DFT results

When MnFe₃ (Pmm2) (+1.6% equibiaxial strain in (010)) is calculated with DFT-r2SCAN, the density of states within about 0.2 eV of the Fermi level is 1.091 states/eV per atom, the mean Fermi velocity is 3.041 10⁵ m/s, the energy relative to the unstrained cell is 10.18 meV/atom and the mean in-plane stress, positive in tension is 9.977 GPa.